First-principles data

Formula  Symmetry  Case  lab value  Functional  Remark  Result
Bi2Ga2Te5  P-3m1, no. 164  -  -  TM  -  calculated band gap 0.00 eV
K4WO5  I4  +1% biaxial strain in the (110) plane  -  PBEsol  -  energy relative to the unstrained cell 0.255 meV/atom; mean in-plane stress, positive in tension 0.339 GPa
SrTaNO2  P4mm  -  SrTaNO2 (I4/mcm): optical gap 2.1 eV (powder, diffuse reflectance onset)  WC  -  calculated band gap 0.96 eV
Cr2MoGe  Ama2, no. 40  -  -  r2SCAN  -  volume 12.9 Å³/atom
L21 AlCo2Nb  -  -0.5% uniaxial strain parallel to [001]  unstrained AlCo2Nb (L2_1, Fm-3m): saturation moment per atom 0.338 μB  LDA  -  net magnetic moment 0.43 μB/atom
Ga2Sc6N  Fm-3m, no. 225  -  -  HSE06  without LO-TO splitting  highest zone-center phonon frequency 497 cm-1
LaNaRb2F6  I4/m, no. 87  -  -  HSE06  -  calculated band gap 8.44 eV
LuGa2Al2  I4/mmm  +2% biaxial strain in the (001) plane  -  PBEsol  -  calculated band gap 0.00 eV
Sc2AlBN4  Pm  on the lattice of Ga2AlBN4  -  LDA  -  hole mass (harmonic mean over directions) 0.903 m_e
Hg2Cd6Se5Te3  P3m1, no. 156  -  -  Stillinger-Weber (force field)  -  shear modulus (Hill average) 22.94 GPa; Young's modulus (Hill average) 59.37 GPa; elastic constant C11 79.01 GPa; elastic constant C12 33.09 GPa; elastic constant C13 30.57 GPa; elastic constant C33 85.68 GPa
MgFeSe  P-3m1, no. 164  -  -  r²SCAN+D3(BJ)  -  density of states within about 0.2 eV of the Fermi level 0.405 states/eV per atom; spin polarisation near the Fermi level -22.57 %; largest spin moment on one atom 2.744 μB
CaAgF4  I4/mcm  -  -  PBEsol  -  formation energy -2.49 eV/atom
C8H8I4  P2_1/c, no. 14  +3% uniaxial strain parallel to [010]  -  rVV10  -  mean electron effective mass 1.91 m_e
Cd8SeS3Te4  C2, no. 5  -  -  r2SCAN  -  mean electron effective mass 0.11 m_e
nickel monogermanide (NiGe)  P2_13, no. 198  +1% uniaxial strain parallel to [111]  -  OFR2  -  calculated band gap 0.00 eV
Zn4CsSb2As  P4/mmm, no. 123  -  -  PBEsol  -  density 5.796 g/cm³; mean distance to the nearest neighbour 2.808 Å; lattice constant a 4.334 Å; lattice constant c 10.87 Å; mean distance from the Sb site to its 4 nearest neighbours 2.657 Å
In2SnGeS4  P2/m  -  -  PET-OMat-S (machine-learned potential)  -  lowest optical phonon at the zone centre (negative if imaginary) -26.60 cm⁻¹
zirconium triselenide (ZrSe3)  P2_1/m, no. 11  -  -  HSE06+D3(BJ)  -  calculated smallest direct gap 1.381 eV
tricesium hexafluoroscandate (Cs3ScF6)  Fm-3m, no. 225  -  -  DD-PBE0  -  calculated smallest direct gap 11.18 eV; median energy of the optical transitions 17.95 eV
V3Cr3Sb2  R32  -  -  SevenNet-l3i5 (machine-learned potential)  -  bulk modulus 192 GPa
BaSBr  C2/m, no. 12  -  -  HSE06  -  density 3.914 g/cm³; mean distance to the nearest neighbour 2.806 Å; lattice constant a 7.447 Å; lattice constant b 7.028 Å; lattice constant c 8.124 Å; β of the conventional cell 95.70 °
Zn3Cd5Se6Te2  R3m, no. 160  -  -  r²SCAN+D3(BJ)  -  formation energy -0.66 eV/atom
Ba2MnZn2As2O2  I4/mmm  spins alternating (001) planes  -  r2SCAN  -  density of states within about 0.4 eV of the Fermi level 0.068 states/eV per atom; largest spin moment on one atom 4.335 μB
UAl2  Fd-3m  +3% uniaxial strain along [001]  unstrained UAl2 (Fd-3m): band gap 0 eV (a metal, no gap)  HSE06  -  calculated band gap 0.00 eV